Simulation summary

- ε-Fe: DFT-PBE electronic DOS in a window of about ±0.2 eV centered on the Fermi energy 1.146 states/eV per atom, mean Fermi velocity ⟨v_F⟩ 3.887 10⁵ m/s
- β-brass (CuZn) in Pm-3m, cubic: WC electronic DOS in a window of about ±0.2 eV centered on the Fermi energy 0.244 states/eV per atom, mean Fermi velocity ⟨v_F⟩ 13.56 10⁵ m/s, polycrystalline shear modulus in the Voigt-Reuss-Hill approximation 36.32 GPa, aggregate Young's modulus Y (VRH) 100.0 GPa, elastic constant C11 143.2 GPa, elastic constant C12 131.8 GPa [lab value: shear modulus 36.9 GPa (298 K, Hill average of single-crystal elastic constants, ultrasonic), C11 129 GPa (298 K, adiabatic), C12 109.7 GPa (298 K, adiabatic); CuZn (bcc): Young's modulus 98.067 GPa (polycrystal)]
- W2CoNi in Pmmm, on the lattice of W2PtNi: RPBE electronic DOS in a window of about ±0.2 eV centered on the Fermi energy 0.884 states/eV per atom, mean Fermi velocity ⟨v_F⟩ 3.311 10⁵ m/s
- ordered Zr0.6Ti0.4N in C2/m, monoclinic, +4.5% shear strain between [001] and [010]: DFT-PBEsol electronic DOS in a window of about ±0.2 eV centered on the Fermi energy 0.386 states/eV per atom, elastic strain energy 13.68 meV/atom, σ_shear 8.963 GPa
- Cu-Al compound Cu3Al in P4/mmm, tetragonal, -1.5% uniaxial strain along [001]: DFT-PBE electronic DOS in a window of about ±0.2 eV centered on the Fermi energy 0.309 states/eV per atom, mean Fermi velocity ⟨v_F⟩ 10.20 10⁵ m/s
- lithium tin carbide Li2Sn2C3 in R3m, rhombohedral: DFT-r2SCAN electronic DOS in a window of about ±0.2 eV centered on the Fermi energy 0.304 states/eV per atom
- bismuth iron oxide BiFeO3 in R3m, rhombohedral: revTPSS electronic DOS in a window of about ±0.2 eV centered on the Fermi energy 0.512 states/eV per atom, spin polarization near the Fermi level -57.87 %, largest atomic spin magnetic moment 2.997 Bohr magnetons [lab value: BiFeO3 (R3c): ordered moment 3.75 μB (for Fe)]
- copper oxide CuO in P42/mmc, tetragonal, +2% uniaxial strain along [100], other dimensions held: DFT-PBEsol electronic DOS in a window of about ±0.2 eV centered on the Fermi energy 0.542 states/eV per atom, mean Fermi velocity ⟨v_F⟩ 3.039 10⁵ m/s, elastic strain energy 2.583 meV/atom, uniaxial stress (+ tensile, − compressive) 4.099 GPa
- iron cobalt boride FeCoB2 in Pmc21, orthorhombic, -3.6% biaxial strain in the (001) plane: vdW-DF-C09 electronic DOS in a window of about ±0.2 eV centered on the Fermi energy 0.543 states/eV per atom, spin polarization near the Fermi level -56.94 %, largest atomic spin magnetic moment 1.031 Bohr magnetons
- Ru-Rh compound RuRh in C2/m, monoclinic: SCAN electronic DOS in a window of about ±0.2 eV centered on the Fermi energy 1.074 states/eV per atom, mean Fermi velocity ⟨v_F⟩ 5.354 10⁵ m/s
- niobium molybdenum nitride NbMoN2 in P-6m2, hexagonal, at 5 GPa: rev-vdW-DF2 electronic DOS in a window of about ±0.2 eV centered on the Fermi energy 0.390 states/eV per atom
- In2Cu in Fm-3m, at 20 GPa, started as Fm-3m: SCAN electronic DOS in a window of about ±0.2 eV centered on the Fermi energy 0.238 states/eV per atom, mean Fermi velocity ⟨v_F⟩ 14.10 10⁵ m/s